Formula	Space group	Theory	Formation energy [eV/atom]
La₂Pd₄InSn intermetallic	P3̄m1, #164	r2SCAN	-0.86